According to RPBE//rev-vdW-DF2, the reaction Ru(Cp)* + O* → Ru(cyclo[CCHCHCHCH])* + OH* on Ru(10-15) (remark: this method puts whole depositions too far uphill) has a reaction energy (each species adsorbed separately) of 0.59 eV.
According to optB88-vdW//rev-vdW-DF2, Cl atom transfer from adsorbed Si2Cl6 to the Si-terminated NiSi2(111) surface, leaving SiCl2SiCl3* (remark: not checked against measurements) has a reaction energy (each species adsorbed separately) of -1.06 eV.
According to HSE06-D3(BJ)//r2SCAN+rVV10, the etch step (*Si)2(*SiBr)SiBr → the surface without it + SiBr2(g) (SiBr2 leaving, with its neighbour's Br) on Br-terminated Si(100)-(2×1), one Br per dimer atom (1.18 nm² slab cell) (remark: r2SCAN+rVV10 missed its lab check on desorption; for the first to leave a perfect terrace; other bonds change too) has a reaction energy (to the separated products) of 5.90 eV.
At the rev-vdW-DF2 level, the reaction CCHCHCHCO* → CCHCHCHC* + O* on Rh(111) (remark: not checked against measurements) shows a reaction energy (each species adsorbed separately) of -0.28 eV.
According to r2SCAN+rVV10, the reaction O-H* + Ru(dmpd)2 → O-Ru(dmpd)* + Hdmpd (Ru(dmpd)2 = bis(2,4-dimethylpentadienyl)ruthenium) on a-MoO3 surface (4.1 OH nm⁻²) representing the native oxide of molybdenum (in-plane cell area 1.46 nm²) (remark: not checked against measurements; one patch of a glass that a learned potential made) has a reaction energy (from the separated reactants to the separated products) of -0.65 eV.
According to rev-vdW-DF2, the step in which surface-bound Al(N(CH3)2)3 and ScI3 react to leave Al(N(CH3)2)3I and ScI2 bound to the (111) face of Al3Sc terminated by aluminum and scandium (remark: this method puts whole depositions too far uphill) has a reaction energy (each species adsorbed separately) of 0.95 eV.
According to RPBE//rev-vdW-DF2, the dissociation of adsorbed cyclo[C(CH2CH3)(SiI3)CHCHCHCH] into adsorbed EtCp and SiI3 on the Ni-terminated δ-Ni2Si(100) surface (lattice parameters b < a < c) (remark: not checked against measurements) has a reaction energy (each species adsorbed separately) of -1.93 eV.
According to optB88-vdW//rev-vdW-DF2, the reaction C2H4* → CH2CH* + H* on Si-terminated ZrSi2(021) (axes c < a < b) (remark: not checked against measurements) has a reaction energy (each species adsorbed separately) of -0.35 eV.
At the r2SCAN+rVV10 level, the reaction SiH3* → SiH2* + H* (further dissociation; following SiH4 → SiH3* + H*; the grafted Si is bonded to three Mo of the surface) on clean Mo(110) (in-plane supercell area 1.12 nm²) (remark: not checked against measurements) shows a reaction energy of -0.23 eV and a reaction energy (to the product, at the best site found) of -0.46 eV.
According to optB88-vdW//rev-vdW-DF2, the reaction CH3CCH* → CH3CC* + H* on Ir(111) (remark: not checked against measurements) has a reaction energy (each species adsorbed separately) of 0.54 eV.
According to PBE0-D3(BJ) on r2SCAN+rVV10 geometries, the reaction Si-N + NH3 → Si-NH2 + H-N of one molecule with one Si-N bond in hydrogenated amorphous silicon carbonitride (a-SiCN:H, 21 at.% H, Si46N32C26H28 cell) (on average for 3 bonds taken as representative) (remark: the same calculation in r2SCAN+rVV10 missed its lab check on reaction energies; the glass is a bond-switching model; this glass's gap and easiest reactions may be those of defects; many such bonds gave no path; at some sites the attacked bond doesn't fully break) has a reaction energy (from the free gas and the empty glass, negative if favourable) of 1.28 eV.
At the r2SCAN+rVV10 level, the reaction Al-O + H2O → Al-OH + H-O of one molecule with one Al-O bond in amorphous MgAl2O4 (lowest found in a search over such bonds) (remark: this method missed its lab check on reaction energies; a learned potential made the glass; the search is unsure in glasses with a metal; the attacked bond doesn't fully break; includes a lasting rearrangement of the glass) shows a reaction energy (from the free gas and the empty glass, negative if favourable) of -1.25 eV.
According to HSE06-D3(BJ)//r2SCAN+rVV10, the reaction O-H* + Ru(EtCp)2 → O-Ru(EtCp)* + EtCpH (Ru(EtCp)2 = bis(ethylcyclopentadienyl)ruthenium) on non-crystalline Al2O3 with 7.2 surface OH groups per square nanometer (in-plane cell area 1.11 nm²) (remark: not checked against measurements; one patch of a glass that a learned potential made; the slab has a lower form) has a reaction energy (from the separated reactants to the adsorbed products) of 0.50 eV, a reaction energy (from the separated reactants to the separated products) of 1.44 eV and a desorption energy of the gaseous product of 0.94 eV.
According to rev-vdW-DF2, the reaction Rh(acac)(CO)* → Rh(CO)* + acac* on Al/Rh-terminated RhAl(110) (acac: acetylacetonate) (remark: this method puts whole depositions too far uphill) has a reaction energy (each species adsorbed separately) of 0.28 eV.
At the r2SCAN+rVV10//rev-vdW-DF2 level, BHCl2* → BCl2* + H* on Co(0001) (remark: not checked against measurements) shows a reaction energy (each species adsorbed separately) of 0.24 eV.
According to ωB97M-V//r2SCAN+rVV10, the etch step (*F)3(*O)2(*OH)ZrF → the surface without it + ZrF4(g) (ZrF4 leaving; once the site has reacted with 4 HF) on clean m-ZrO2(-111) (1.33 nm² slab cell) (remark: not checked against measurements) has a reaction energy (to the separated products) of 4.32 eV.
At the r2SCAN+rVV10//rev-vdW-DF2 level, CH2C(CH2)O* → CH2C(CH)O* + H* on Pt(111) (remark: not checked against measurements) shows a reaction energy (each species adsorbed separately) of 0.36 eV.
According to RPBE//rev-vdW-DF2, SiBr2I* dissociation to SiBrI* + Br* over Si-terminated TiSi(210) (lattice constants b < c < a) (remark: not checked against measurements) has a reaction energy (each species adsorbed separately) of -0.17 eV.
At the r2SCAN+rVV10 level, the reaction Si-OH + HF → Si-F + H2O of one molecule with one Si-OH bond in SiO2 glass with six Si atoms per OH group (represented by Si36O75H6) (one representative site: d(Si–O) = 1.61 Å, ∠Si–O–H = 119°, attacked Si neighbors 4 O, leaving O neighbors 1 H + 1 Si) (remark: this method missed its lab check on reaction energies; the glass is a bond-switching model) shows a reaction energy (from the free gas and the empty glass, with the by-product removed to the gas, negative if favourable) of -0.28 eV.
At the r2SCAN+rVV10 level, the reaction HfCp(NMe2)3 → C11H22HfN3* + H* (by C-H scission; HfCp(NMe2)3 = (cyclopentadienyl)tris(dimethylamido)hafnium) at a full inhibitor layer of ethanethiol (bound by EtSH → C2H5S* + ½ H2; 6.1 per nm²), less one molecule per cell, on clean W(110) (in-plane cell area 1.48 nm²) (remark: not checked against measurements; a product has no bond to the surface, and might desorb) shows a reaction energy (from the separated reactants to the adsorbed products) of -0.10 eV.
At the rev-vdW-DF2 level, SiCl2I* → SiClI* + Cl* on the Si-terminated tetragonal WSi2(112) surface (remark: not checked against measurements) shows a reaction energy (each species adsorbed separately) of -0.47 eV.
At the RPBE//rev-vdW-DF2 level, PO* → O* + P* on Al/Ni-terminated NiAl(110) (remark: not checked against measurements) shows a reaction energy (each species adsorbed separately) of -0.71 eV.
At the ωB97M-V//r2SCAN+rVV10 level, the reaction benzaldehyde → benzaldehyde* (bound by its C and its O) on amorphous HfO2 with 6.7 OH per nm² (1.19 nm² cell) (remark: not checked against measurements; one patch of a glass that a learned potential made) shows a reaction energy (from the separated reactants to the adsorbed products) of -0.96 eV.
At the r2SCAN+rVV10//rev-vdW-DF2 level, Cl transfer from adsorbed Al(N(CH3)2)3Cl to the Al-terminated Al3Ta(110) surface to leave adsorbed Al(N(CH3)2)3 (remark: this method puts whole depositions too far uphill) shows a reaction energy (each species adsorbed separately) of -0.29 eV.